We ran r2SCAN+U on the gadolinium copper oxide GdCuO2 [R-3m, no. 166] and found that its shear modulus of elasticity is 32 GPa and its Young's modulus E is 89 GPa.
When Ca2MgZn [Fm-3m] is calculated with DFT-r2SCAN, the mean E_vac for a set of vacancies is 0.37 eV.
When a (210) slab of niobium osmium silicide NbOsSi [Pnma, no. 62] is calculated with DFT-r2SCAN, the vacuum work function is 4.65 eV.
We ran DFT-r2SCAN on rock-salt AgF(111) surface [Fm-3m, no. 225] and found that its surface energy is 0.48 J m-2.
We ran DFT-r2SCAN on a (107) slab of CoPt4 intermetallic [I4/mmm, no. 139] and found that its surface energy is 1.82 J m-2.
When elpasolite Rb2NaYF6 is calculated with DD-r2SCANH with spin-orbit coupling, the DD-r2SCANH minimum direct gap minus fundamental gap is 0.00 eV.
When a (001) slab of TiTaMo intermetallic [C2/m, no. 12] is calculated with r2SCAN+rVV10, the vacuum work function is 3.71 eV.
We ran DFT-r2SCAN on Sr3Cu2In3 [C2/m] and found that its crystallographic density D_x is 5.42 g/cm³, its formation energy ΔE_cp relative to the most competing phases is 49 meV per atom, its atomisation energy per atom is 2.92 eV per atom and its D(E_F) is 0.48 per eV per atom.
When a (20-21) slab of ThCoGa intermetallic [P-62m, no. 189] (spin-restricted) is calculated with DFT-r2SCAN, the surface energy is 1.40 J m-2.
When NaSrHg intermetallic [P4/nmm, no. 129] is calculated with r2SCAN+rVV10, the calculated electronic band gap is 0.00 eV.
We ran r2SCAN+rVV10 on the bismuth indium selenide Bi4InSe7 [P-3m1, no. 164] and found that its elongation ratio of the Wulff shape is 1, its flatness of the equilibrium crystal habit is 2.52, its fraction of the Wulff shape covered by the predominant {hkl} family is 45 %, its surface energy weighted by Wulff facet area fractions is 0.28 J m-2, its formation energy of a 5 nm nanoparticle is -0.365 eV per atom and its sphericity (Wulff construction) is 0.80.
We ran OFR2 on Co4GaGe3 [R3] and found that its cell volume per atom is 11.9 Å3/atom.
When a (11-1) slab of lanthanum cobalt oxide LaCoO3 [C2/c, no. 15] is calculated with DFT-r2SCAN, the surface energy is 1.19 J m-2.
When the (11-21) surface of LaPd3Pt2 [P6/mmm] is calculated with DFT-r2SCAN, the vacuum work function is 4.33 eV.
When CaPo [Fm-3m] is calculated with RPA on RPBE's orbitals, for r2SCAN's lowest face, the RPA surface energy is 0.39 J m-2.
We ran the study of a defect (r2SCAN, against HSE06's band edges, with one trapped carrier's self-interaction removed) on P on Se's site in MgZn3Se4 [I-42m] and found that its E_form (mid-gap Fermi level, growth conditions favoring the defect) is 0.77 eV.
We ran DFT-HSE06 on Na6MgCl8 [Fm-3m] and found that its calculated electronic band gap is 6.74 eV.
We ran DFT-r2SCAN on a (010) slab of lithium palladium silicide LiPd3Si2 [Imm2, no. 44] and found that its surface energy is 1.24 J m-2.
We ran r2SCAN+rVV10 on the bismuth indium telluride BiIn3Te2 [I4/mmm, no. 139] and found that its shear modulus of elasticity is 23 GPa and its Young's modulus E is 60 GPa.
We ran DFT-r2SCAN on CaAl2Si2-type BaMg2As2 and found that its ionisation energy of a hydrogen-like donor is 40.3 meV, its orbit radius of a donor electron in the hydrogenic model is 11.8 Å and its static dielectric constant for point-charge screening is 14.5.
We ran DFT-PBEsol on Sc5Ru4Au intermetallic [P4/mmm, no. 123] and found that its enthalpy of formation is -0.61 eV per atom.
We ran DFT-r2SCAN on the strontium scandium molybdenum oxide Sr2ScMoO6 [P21/c, no. 14] and found that its cell volume per atom is 12.9 Å3/atom.
When a (310) slab of CaPt4Ga2 intermetallic [P42/mnm, no. 136] is calculated with DFT-PBEsol, the vacuum work function is 4.32 eV.
When Ca2Ga2Se5 [P-3m1] is calculated with r2SCAN+rVV10, the shear modulus of elasticity is 19 GPa and the Young's modulus E is 50 GPa.